Simulation summary

Task: estimate the LC-ωPBE-D3(BJ)/SMD//B3LYP-D4 result for the reaction of the F⁻ ion with Si(SiH$_{3}$)$_{3}$-H (a cluster model of Si) in water that breaks the Si-H bond (no further explicit waters, etchant at 1 mol/L, associative path) (remark: this method missed its lab check; no saddle was found, so a constrained structure stands in for it; in ωB97M-V/SMD it lies below a neighboring minimum, so is no barrier from that side; with so few waters the separated reactants lie too high, so the etchant seems too reactive).
Answer: Gibbs energy of the Si–H cleavage transition state (TS2) at 25 °C measured from the reactants at infinite separation 81.1 kJ/mol

Task: estimate the HSE result for a Hg-for-Zr substitution (HgZr) in monoclinic ZrO$_{2}$ (space group #14) (charge -1, spin 1/2, about C1 symmetry, nucleus: O with 3 Zr at 2.05 to 2.16 Å, 2.68 Å from the atom with the most spin) (remark: this charge is never the stable one).
Answer: a$_{iso}$(¹⁷O) -3.82 MHz, ¹⁷O anisotropic hfi parameter (A∥ − a)/2 -4.30 MHz, e²qQ/h for ¹⁷O -0.50 MHz, EFG asymmetry (V$_{xx}$ − V$_{yy}$)/V$_{zz}$ 0.79, spin density integrated over the atom's Voronoi cell 0.024 electrons and atomic s spin population ρ$_{s}$ (PAW sphere) 0.001 electrons